DFT results

We ran r2SCAN with HSE06 band edges on chlorine incorporated on the oxygen sublattice in monoclinic lanthanum monosilicate (at (0.11, 0.13, 0.95), Wyckoff 4e, for the growth condition that minimizes the defect's E_f) and found that its formation energy (charge +1, Fermi level at VBM) is -2.07 eV.
We ran r2SCAN meta-GGA on a (101)-oriented surface of tetragonal YIrSi3 in I4mm (top layer Y, then Si) and found that its electron work function is 2.68 eV.
When interstitial O in Bi2Si2O7 in C2/m (in the growth that favours it most) is calculated with r2SCAN with HSE06 band edges, the formation energy ΔEf with the Fermi level at the center of the bandgap is 1.32 eV.
We ran r2SCAN meta-GGA on zirconium incorporated on the silicon sublattice in beta-trisilicon tetranitride (remark: some electrons of Zr_Si(-2) may be the host's own) and found that its E(−/2−) - E_VBM is 4.52 eV.
We ran r2SCAN with HSE06 band edges on the germanium self-interstitial in zinc-blende GeSi (in the growth environment that most promotes this defect) and found that its formation energy (charge +2, Fermi level at VBM) is 3.01 eV, its formation energy (charge +1, Fermi level at VBM) is 3.56 eV, its formation energy (charge 0, Fermi level at VBM) is 3.83 eV, its formation energy (charge -1, Fermi level at VBM) is 5.20 eV and its formation energy (charge -2, Fermi level at VBM) is 6.63 eV.
We ran r2SCAN with HSE06 band edges on iron incorporated on the germanium sublattice in trigonal barium tetragermanate in P321 (Wyckoff position 1a (0, 0, 0)) (remark: further charges may be stable) and found that its E(+/0) - E_VBM is 1.91 eV, its donor ionization energy (+/0) is 3.29 eV, its acceptor ionization energy (0/−) is 2.46 eV and its E_CBM - E(0/−) is 2.74 eV.
We ran r2SCAN meta-GGA on the (110) surface of Hf5Te4 in I4/m (ending in Te over Hf) and found that its surface energy is 0.53 J/m^2.
When monoclinic Hf2Ti2N3 in C2/m is calculated with r2SCAN meta-GGA, the average volume per atom is 12.0 A^3/atom.